Simulation summary

At the DFT (r2SCAN) level, La3Ag4Si4 (Immm) shows a NN Si–Si separation of 2.38 Å, a nearest-neighbour Ag–Si distance of 2.49 Å, a nearest-neighbour La–Si distance of 3.25 Å and a nearest-neighbour La–Ag distance of 3.26 Å. At the DFT (r2SCAN) level, CuAuSb (F-43m, cubic) shows a nearest-neighbour Cu–Au distance of 2.66 Å and a nearest-neighbour Cu–Sb distance of 2.66 Å. At the r2SCAN+rVV10 level, Ca6PoSe5 (C2/m, monoclinic) shows a nearest-neighbour Ca–Se distance of 2.89 Å and a nearest-neighbour Ca–Po distance of 3.12 Å. According to DFT (r2SCAN), polar LiOsO3 has a nearest-neighbour Li–O distance of 1.94 Å and a nearest-neighbour Os–O distance of 1.94 Å. According to r2SCAN+rVV10, Co3IrTe8 (C2/m, monoclinic) has a nearest-neighbour Co–Te distance of 2.54 Å and a nearest-neighbour Ir–Te distance of 2.63 Å. According to DFT (r2SCAN), Ag5CuS3 (C2/m, monoclinic) has a nearest-neighbour Cu–S distance of 2.23 Å and a nearest-neighbour Ag–S distance of 2.40 Å. At the DFT (r2SCAN) level, LaRhGa6 (P4/mmm, tetragonal) shows a NN Ga–Ga separation of 2.43 Å, a nearest-neighbour Rh–Ga distance of 2.54 Å and a nearest-neighbour La–Ga distance of 3.28 Å. According to r2SCAN+U, SrMg14MnO16 (Pmmm, orthorhombic) has a nearest-neighbour Mg–O distance of 1.96 Å, a nearest-neighbour Mn–O distance of 2.01 Å and a nearest-neighbour Sr–O distance of 2.18 Å. According to DFT (r2SCAN), Ca3Cu7Ga2 (R-3m, rhombohedral) has a nearest-neighbour Cu–Ga distance of 2.50 Å, a NN Cu–Cu separation of 2.58 Å, a nearest-neighbour Ca–Cu distance of 3.03 Å and a nearest-neighbour Ca–Ga distance of 3.04 Å. According to DFT (r2SCAN), PdSO4 (P42/m) has a nearest-neighbour S–O distance of 1.48 Å and a nearest-neighbour Pd–O distance of 2.02 Å. According to r2SCAN+rVV10, C17H13F4NO (P-1, triclinic) has a nearest-neighbour C–H distance of 1.08 Å, a nearest-neighbour C–N distance of 1.28 Å, a nearest-neighbour C–F distance of 1.35 Å, a nearest-neighbour C–O distance of 1.35 Å and a NN C–C separation of 1.38 Å. At the r2SCAN+rVV10 level, KCu2InCl6 (R-3, rhombohedral) shows a nearest-neighbour Cu–Cl distance of 2.22 Å, a nearest-neighbour In–Cl distance of 2.54 Å and a nearest-neighbour K–Cl distance of 3.04 Å. At the r2SCAN+rVV10 level, La2Te3 (Pnma, orthorhombic) shows a nearest-neighbour La–Te distance of 3.22 Å. According to DFT (r2SCAN), Na3Mn2PuSe6 (C2/m, monoclinic) has a nearest-neighbour Mn–Se distance of 2.62 Å, a nearest-neighbour Pu–Se distance of 2.80 Å and a nearest-neighbour Na–Se distance of 2.89 Å. According to r2SCAN+rVV10, Tl2TcCl6 (Fm-3m, cubic) has a nearest-neighbour Tc–Cl distance of 2.35 Å and a nearest-neighbour Tl–Cl distance of 3.44 Å. At the DFT (r2SCAN) level, RhPd2AgIn4 (R-3m, rhombohedral) shows a nearest-neighbour Rh–In distance of 2.75 Å, a nearest-neighbour Pd–In distance of 2.79 Å and a nearest-neighbour Ag–In distance of 2.88 Å. At the DFT (r2SCAN) level, Y2Ni3RuAs4 (P-4m2) shows a nearest-neighbour Ni–As distance of 2.31 Å, a nearest-neighbour Ru–As distance of 2.45 Å and a nearest-neighbour Y–As distance of 3.12 Å. At the r2SCAN+rVV10 level, C22H17N (C2, monoclinic) shows a nearest-neighbour C–H distance of 1.08 Å, a nearest-neighbour C–N distance of 1.38 Å and a NN C–C separation of 1.39 Å. At the DFT (r2SCAN) level, VNi5Zn2 (I4/mmm, tetragonal) shows a NN Ni–Ni separation of 2.46 Å, a nearest-neighbour V–Ni distance of 2.46 Å and a nearest-neighbour Ni–Zn distance of 2.51 Å. At the DFT (r2SCAN) level, K2Ga2Sb2O7 (P-3m1, trigonal) shows a nearest-neighbour Ga–O distance of 1.79 Å, a nearest-neighbour Sb–O distance of 1.95 Å and a nearest-neighbour K–O distance of 2.89 Å. According to DFT (r2SCAN), ScMgCu10 (Pmmm, orthorhombic) has a NN Cu–Cu separation of 2.39 Å, a nearest-neighbour Mg–Cu distance of 2.76 Å and a nearest-neighbour Sc–Cu distance of 2.80 Å. At the DFT (r2SCAN) level, Pd4AuS (C2/c, monoclinic) shows a nearest-neighbour Pd–S distance of 2.30 Å and a nearest-neighbour Pd–Au distance of 2.76 Å. At the r2SCAN+rVV10 level, C11H14N4O9Zn (P-1) shows a nearest-neighbour O–H distance of 0.97 Å, a nearest-neighbour N–H distance of 1.01 Å, a nearest-neighbour C–H distance of 1.08 Å, a nearest-neighbour C–O distance of 1.23 Å, a nearest-neighbour C–N distance of 1.31 Å and a NN C–C separation of 1.39 Å. According to DFT (r2SCAN), TiNiPt6 (P4/mmm, tetragonal) has a NN Pt–Pt separation of 2.74 Å, a nearest-neighbour Ti–Pt distance of 2.74 Å and a nearest-neighbour Ni–Pt distance of 2.75 Å.